First-principles data

With r2SCAN+rVV10, we obtain for OTe₂Y₂ (Ibam, #72) a bulk modulus of 72 GPa.

With r2SCAN+rVV10, we obtain for Zn₄(C₂O₄)(PO₄)₂·2H₂O (P2₁/c, #14) a bulk modulus of 64 GPa.

With r2SCAN, we obtain for Sc2GaAs (Cmcm) a bulk modulus of 84 GPa.

With r2SCAN, we obtain for AgBa (Cmcm, #63) a bulk modulus of 23 GPa.